{"compound": "HfS4Ti", "space_group": "P-3m1", "system": "substitutional antimony impurity at the hafnium site (SbHf), 11.1% Sb", "method": "vdW-DF2", "remark": "doubtful: the moment doesn't fit the electron count, so bands are partly filled on this k-mesh", "total magnetic moment per cell [Bohr magnetons]": 0.535, "maximum local spin moment [Bohr magnetons]": 0.061}
{"compound": "GeMg4Si", "space_group": "P4/mmm", "system": "neutral germanium monovacancy (VGe), 24-atom cell", "method": "PBEsol+D3(BJ)", "remark": "doubtful", "total magnetic moment per cell [Bohr magnetons]": 0.363, "maximum local spin moment [Bohr magnetons]": 0.011}
{"compound": "willemite-II trisilicon tetranitride", "system": "neutral nitrogen monovacancy (VN), 28-atom cell", "method": "RPBE", "total magnetic moment per cell [Bohr magnetons]": 1, "maximum local spin moment [Bohr magnetons]": 0.102}
{"compound": "BiSbSeTe2", "system": "neutral tellurium-on-antimony antisite defect (TeSb) in a sheet, 20-atom cell", "method": "PBE", "remark": "doubtful", "total magnetic moment per cell [Bohr magnetons]": 0.333, "maximum local spin moment [Bohr magnetons]": 0.163}
{"compound": "In5GaN6", "space_group": "P3m1", "system": "neutral In vacancy (site 2 of 5), 36-atom cell", "method": "PBE", "total magnetic moment per cell [Bohr magnetons]": 3.059, "maximum local spin moment [Bohr magnetons]": 0.601}
{"compound": "Hf3O8Zr", "space_group": "Amm2", "system": "substitutional niobium impurity at the hafnium site (NbHf) (site 1 of 2), 1 in 6", "method": "rSCAN", "total magnetic moment per cell [Bohr magnetons]": 1, "maximum local spin moment [Bohr magnetons]": 0.765}
{"compound": "Ge5Si", "space_group": "P3m1", "system": "Ga substituting for Ge (site 7 of 10), 2.5% Ga", "method": "LDA", "remark": "doubtful", "total magnetic moment per cell [Bohr magnetons]": 0.000, "maximum local spin moment [Bohr magnetons]": 0.000}
{"compound": "MgCdHgTe3", "space_group": "P3m1", "system": "Ga substituting for Mg, 1 in 4", "method": "PBEsol+D3(BJ)", "remark": "doubtful: the moment doesn't fit the electron count, so bands are partly filled on this k-mesh", "total magnetic moment per cell [Bohr magnetons]": 0.556, "maximum local spin moment [Bohr magnetons]": 0.096}